A N dopant on an O site in GaAl3O6 (R-3, No. 148) (18f site at (0.01, 0.71, 0.37), most favorable growth conditions for the defect) was studied in r²SCAN with HSE06 band edges (remark: further charges may be stable), where its defect formation energy ΔH_D,q (q = +2, E_F = E_V) equals 0.52 eV. Rb2LiHg3F12 (R-3, No. 148) was studied in r²SCAN shifted to the HSE06 gap, where its refractive index at 589 nm (E ⊥ c) equals 1.78 and its refractive index n in the crystallographic c direction at λ = 589 nm equals 1.88. Ba3ReN4 (Pmn21, No. 31) was studied in r2SCAN meta-GGA, where its formation enthalpy equals -0.9 eV/atom. apatite-type Sr5V3O12Br (calculated at 300 K) was studied in r2SCAN meta-GGA, where its lattice thermal conductivity κ_L equals 1.1 W/m-K, its isotopically pure lattice thermal conductivity equals 1.1 W/m-K, its lattice thermal diffusivity equals 0.53 mm²/s and its heat-capacity-weighted phonon–phonon linewidth in per cent of frequency equals 4.9. K2La(NO3)5·2H2O (Fdd2, No. 43) was studied in r2SCAN meta-GGA, where its √⟨u_a²⟩ of O at 298 K equals 0.179 Å, its rms displacement of O along the b axis at 298 K equals 0.167 Å and its u_rms of O along c at 298 K equals 0.178 Å. post-perovskite CaRhO3 was studied in DFT (PBEsol), where its ρ(300 K) equals 140 μΩ-cm. bilayer Al2Si2O5(OH)4 was studied in r²SCAN+rVV10, where its work of separation W_sep equals 0.283 J/m2, its tangential interface stiffness (K_t) equals 15.5 GPa/nm and its interlayer distance between facing atomic planes equals 1.859 Å. Within HSE06 with spin–orbit coupling, hole-type charge carriers in Na2CuP (Cmcm, No. 63) is found to have a S (300 K, doping 1e+18 cm⁻³) of 452 μV/K, a S (300 K, doping 1e+19 cm⁻³) of 260 μV/K, a S (300 K, doping 1e+20 cm⁻³) of 107 μV/K and a S (300 K, doping 1e+21 cm⁻³) of 69 μV/K. Within r2SCAN meta-GGA, Y3PdAu2 (P4/mmm) is found to have an absolute value of the nuclear quadrupole coupling constant of gold of 10.3 MHz and a highest-frequency Au NQR line of 5.17 MHz. Within r2SCAN meta-GGA, Sr2Pt3AuZn4 (P-4m2, No. 115) is found to have an absolute value of the nuclear quadrupole coupling constant of gold of 328 MHz and a highest-frequency Au NQR line of 164 MHz. LaIrGeSi2 (I4mm, No. 107) was studied in r2SCAN meta-GGA, where its absolute value of the nuclear quadrupole coupling constant of iridium equals 131 MHz and its highest-frequency Ir NQR line equals 65.5 MHz. Within r²SCAN with spin–orbit coupling, MnNi3Ga2 (P4/mmm, No. 123) is found to have a manganese orbital moment m_orb for S ∥ c of 0.016 μ_B and a local orbital moment on Mn for spin quantisation along the a axis of 0.013 μ_B. Within r2SCAN meta-GGA, recoil-free γ-ray resonance absorption by iridium-193 in TiRhIr2 (P4/mmm, No. 123) is found to have a ΔE_Q(Ir) of -0.87 mm/s, a main component V_zz of the EFG tensor at Ir of -5.33 ×10²¹ V/m² and an Ir quadrupolar asymmetry parameter η_Q of 0.63. Pt3Ag2Au (P-3m1, No. 164) was studied in r2SCAN meta-GGA, where its main component V_zz of the EFG tensor at Au equals -2.20 ×10²¹ V/m², its Au quadrupolar asymmetry parameter η_Q equals 0.00, its absolute value of the nuclear quadrupole coupling constant of gold equals 29.2 MHz and its highest-frequency Au NQR line equals 14.6 MHz. LaScGe2O7 (C2, No. 5) was studied in r2SCAN meta-GGA, where its root-mean-square displacement of La along one axis at 0 K equals 0.035 Å, its root-mean-square displacement of Sc along one axis at 0 K equals 0.041 Å, its root-mean-square displacement of Ge along one axis at 0 K equals 0.035 Å and its root-mean-square displacement of O along one axis at 0 K equals 0.059 Å. Recoil-free γ-ray resonance absorption by osmium-189 in OsGe2 (C2/m, No. 12) was studied in r2SCAN meta-GGA, where its Os quadrupole coupling constant equals 16.23 mm/s, its main component V_zz of the EFG tensor at Os equals 22.8 ×10²¹ V/m² and its Os quadrupolar asymmetry parameter η_Q equals 0.67. Within r²SCAN with spin–orbit coupling, SrMn2P2 (I4/mmm, No. 139) is found to have a manganese orbital moment m_orb for S ∥ c of 0.008 μ_B and a local orbital moment on Mn for spin quantisation along the a axis of 0.008 μ_B. Within r2SCAN meta-GGA, Ca3Ge (Cmcm, No. 63) is found to have a net magnetic moment μ of 0.0 μB/atom. Within r²SCAN+U, C3H4EuN4O3 (P21/c, No. 14) is found to have a T_C of 1.5 K, a T_MFA of 4.0 K, a Weiss constant θ of 4.0 K, a bandwidth of the spin-wave dispersion of 0.56 meV, a spin wave stiffness parameter D_sw of 0.35 meV Å² and an exchange constant A of 0.01 pJ/m. Within r²SCAN with HSE06 band edges, a C dopant on an O site in beta-AgVO3 (Cm, No. 8) (2a site at x = 0.43, y = 0, z = 0.85, in equilibrium with the competing phases the host would decompose into) is found to have an E_form (E_F at midgap) of 5.87 eV. Within r²SCAN with spin–orbit coupling, Hf3VP4 (P3m1) is found to have a V orbital moment for magnetization along [0.50 1 −0.41] of -0.022 μ_B. Within r2SCAN meta-GGA, the 193Ir Mössbauer spectrum of NiIr2 (Cmcm) is found to have a ΔE_Q(Ir) of 0.74 mm/s, a main component V_zz of the EFG tensor at Ir of 4.39 ×10²¹ V/m² and an Ir quadrupolar asymmetry parameter η_Q of 0.77. Within r2SCAN meta-GGA, recoil-free γ-ray resonance absorption by iridium-193 in Zr2IrIn (P4/mmm, No. 123) is found to have a ΔE_Q(Ir) of -2.22 mm/s, a main component V_zz of the EFG tensor at Ir of -14.4 ×10²¹ V/m² and an Ir quadrupolar asymmetry parameter η_Q of 0.00. Within r²SCAN+U, NaNiIrO4 (Imma, No. 74) is found to have a spin contribution to the total magnetic moment with SOC of 0.09 μB per formula unit. Within r²SCAN with spin–orbit coupling, n-type conduction in Sr6Bi2O11 (P1, No. 1) is found to have a S (600 K, doping 1e+18 cm⁻³) of -518 μV/K, a S (600 K, doping 1e+19 cm⁻³) of -321 μV/K, a S (600 K, doping 1e+20 cm⁻³) of -143 μV/K and a S (600 K, doping 1e+21 cm⁻³) of -28 μV/K. Li2MnSnO4 (I-4m2, No. 119) was studied in r2SCAN meta-GGA, where its critical temperature for antiferromagnetic order equals 93 K, its T_MFA equals 220 K, its Weiss constant θ equals -216 K, its bandwidth of the spin-wave dispersion equals 23 meV and its largest spin-wave velocity equals 10 km s⁻¹. Within r2SCAN meta-GGA, recoil-free γ-ray resonance absorption by gold-197 in LaAuZn11 (C2/m, No. 12) is found to have a ΔE_Q(Au) of 0.53 mm/s, a main component V_zz of the EFG tensor at Au of 4.32 ×10²¹ V/m² and an Au quadrupolar asymmetry parameter η_Q of 0.99. CaCo3Ga2 (P6/mmm) was studied in r²SCAN with spin–orbit coupling, where its magneto-crystalline anisotropy energy density K_MCA equals 0.30 MJ/m³ and its magnetic anisotropy energy (MAE) equals 0.057 meV per magnetic atom. Within r2SCAN meta-GGA, CaRuIr2Ga4 (R-3m, No. 166) is found to have a main component V_zz of the EFG tensor at Ir of -1.69 ×10²¹ V/m², an Ir quadrupolar asymmetry parameter η_Q of 0.00, an absolute value of the nuclear quadrupole coupling constant of iridium of 33.3 MHz and a highest-frequency Ir NQR line of 16.7 MHz. Within r2SCAN meta-GGA, recoil-free γ-ray resonance absorption by gold-197 in Mg8Au2In (C2/m, No. 12) is found to have a ΔE_Q(Au) of 1.17 mm/s, a main component V_zz of the EFG tensor at Au of 10.6 ×10²¹ V/m² and an Au quadrupolar asymmetry parameter η_Q of 0.52. MgTiIr2 (P4/mmm, No. 123) was studied in r2SCAN meta-GGA, where its Ir quadrupolar asymmetry parameter η_Q equals 0.00, its absolute value of the nuclear quadrupole coupling constant of iridium equals 128 MHz and its highest-frequency Ir NQR line equals 63.8 MHz. La2CoCu3 (Pmm2, No. 25) was studied in r2SCAN meta-GGA, where its spin-wave velocity along the slowest direction equals 33 km s⁻¹.